With r2SCAN+rVV10 with HSE06 band edges, we obtain for the Ag_Cd defect in wurtzite CdS (under the most favorable growth conditions for the defect) (remark: further charges may be stable) an E_f(q = +3, EF = E_VBM) of 1.75 eV, an E_f(q = +2, EF = E_VBM) of 1.31 eV, an E_f(q = +1, EF = E_VBM) of 1.31 eV, an E_f(q = 0, EF = E_VBM) of 0.89 eV and an E_f(q = -1, EF = E_VBM) of 1.80 eV.

With DFT-r2SCAN, we obtain for the (101) facet of AgZn2GaSe4 [I-42m] (outermost layer a half layer of Ag, subsurface Se) an Ag surface-atom displacement along the outward normal, referenced to the slab center of -0.83 Å.